First-principles data

compound & system & functional & remark & result \\
\hline
bare (0001) face of ruthenium & (tert-butylimido)tris(dimethylamido)tantalum adsorbed on a full inhibitor layer of (dimethylamino)trimethylsilane (bound by SiMe3(NMe2) → SiC5H14N* + ½ H2; 1.9 per nm²), less one molecule per cell,, surface cell area 1.57 nm² & transition-state theory on r2SCAN+rVV10 & not checked against measurements; with estimated vibrations & Arrhenius activation energy of molecular desorption (250 °C) 2.48 eV; log10 of the prefactor of molecular desorption in s⁻¹ (250 °C) 23.6; log10 of the rate constant of molecular desorption in s⁻¹ (150 °C) -5.9; log10 of the rate constant of molecular desorption in s⁻¹ (250 °C) -0.2; log10 of the rate constant of molecular desorption in s⁻¹ (350 °C) 3.6 \\
amorphous SiO2 surface with an OH density of 4.1 nm⁻² & MoCl5 adsorbed on a full inhibitor layer of benzotriazole (bound by benzotriazole + OH* → C6H4N3* + H2O; 2.1 per nm²), less one molecule per cell,, surface cell area 1.45 nm² & transition-state theory on optB88-vdW//r2SCAN+rVV10 & not checked against measurements; one patch of a glass that a learned potential made; the reference layer relaxed to a lower form; the slab has a lower form; with estimated vibrations & Arrhenius activation energy of molecular desorption (400 °C) 1.09 eV; log10 of the rate constant of molecular desorption in s⁻¹ (250 °C) 7.4; log10 of the rate constant of molecular desorption in s⁻¹ (400 °C) 9.8; log10 of the rate constant of molecular desorption in s⁻¹ (550 °C) 11.2 \\
amorphous Si3N4 with 4.3 NH2 and 4.3 NH per nm² & MoCl5 adsorbed on a full inhibitor layer of 1,2,4-triazole (bound by triazole + NH2* → C2H2N3* + NH3; 3.4 per nm²), 1.16 nm² cell & transition-state theory on r2SCAN+rVV10 & not checked against measurements; one patch of a glass that a learned potential made; the slab has a lower form; with estimated vibrations & Arrhenius activation energy of molecular desorption (400 °C) 1.48 eV; log10 of the prefactor of molecular desorption in s⁻¹ (400 °C) 19.1; log10 of the rate constant of molecular desorption in s⁻¹ (250 °C) 4.8; log10 of the rate constant of molecular desorption in s⁻¹ (400 °C) 8.0; log10 of the rate constant of molecular desorption in s⁻¹ (550 °C) 10.0 \\
bare (111) face of copper & (cyclopentadienyl)tris(dimethylamido)hafnium adsorbed on a full inhibitor layer of hexafluoroacetylacetone (enol) (bound by Hhfac → C5HO2F6* + ½ H2; 2.7 per nm²), less one molecule per cell,, surface cell area 1.48 nm² & transition-state theory on rev-vdW-DF2//r2SCAN+rVV10 & not checked against measurements; the inhibitors move aside, over an unknown barrier; with estimated vibrations & Arrhenius activation energy of molecular desorption (250 °C) 0.79 eV; log10 of the rate constant of molecular desorption in s⁻¹ (150 °C) 9.6; log10 of the rate constant of molecular desorption in s⁻¹ (250 °C) 11.5; log10 of the rate constant of molecular desorption in s⁻¹ (350 °C) 12.7 \\
a-HfO2 with 6.7 F/nm² & RuO4 adsorbed, surface cell area 1.19 nm² & transition-state theory on HSE06-D3(BJ)//r2SCAN+rVV10 & not checked against measurements; one patch of a glass that a learned potential made; the slab has a lower form & Arrhenius activation energy of molecular desorption (250 °C) 0.79 eV; log10 of the rate constant of molecular desorption in s⁻¹ (150 °C) 6.4; log10 of the rate constant of molecular desorption in s⁻¹ (250 °C) 8.2; log10 of the rate constant of molecular desorption in s⁻¹ (350 °C) 9.4; log10 of the rate constant of molecular desorption in s⁻¹ (450 °C) 10.3 \\
bare (111) face of platinum & trimethoxy(propyl)silane adsorbed, surface cell area 1.07 nm² & transition-state theory on r2SCAN+rVV10 & its electronic state is in doubt & Arrhenius activation energy of molecular desorption (250 °C) 1.43 eV; log10 of the prefactor of molecular desorption in s⁻¹ (250 °C) 19.7; log10 of the rate constant of molecular desorption in s⁻¹ (150 °C) 2.7; log10 of the rate constant of molecular desorption in s⁻¹ (250 °C) 6.0; log10 of the rate constant of molecular desorption in s⁻¹ (350 °C) 8.2; log10 of the rate constant of molecular desorption in s⁻¹ (450 °C) 9.7 \\
model of the native oxide film on cobalt, wurtzite CoO(0001) with bridging OH at a surface density of 5.7 nm⁻² & MoCl5 adsorbed on a full inhibitor layer of aniline (bound by aniline + OH* → C6H6N* + H2O; 3.6 per nm²), surface cell area 1.40 nm² & transition-state theory on rev-vdW-DF2//r2SCAN+rVV10 & not checked against measurements; it binds more strongly between the inhibitors; the adsorbed precursor is ionized, so this holds only at about one per cell; this method nearly closes the oxide's gap; with estimated vibrations & Arrhenius activation energy of molecular desorption (400 °C) 1.39 eV; log10 of the rate constant of molecular desorption in s⁻¹ (250 °C) 2.8; log10 of the rate constant of molecular desorption in s⁻¹ (400 °C) 5.8; log10 of the rate constant of molecular desorption in s⁻¹ (550 °C) 7.7 \\
amorphous TiO2 surface with an OH density of 4.1 nm⁻² & tricarbonyl(trimethylenemethane)ruthenium adsorbed on a full inhibitor layer of bis(dimethylamino)dimethylsilane (bound by SiMe2(NMe2)2 + H* → SiC4H12N* + C2H7N; 2.0 per nm²), surface cell area 1.46 nm² & transition-state theory on optB88-vdW//r2SCAN+rVV10 & not checked against measurements; one patch of a glass that a learned potential made; with estimated vibrations & Arrhenius activation energy of molecular desorption (250 °C) 0.67 eV; log10 of the rate constant of molecular desorption in s⁻¹ (150 °C) 9.5; log10 of the rate constant of molecular desorption in s⁻¹ (250 °C) 11.1; log10 of the rate constant of molecular desorption in s⁻¹ (350 °C) 12.1 \\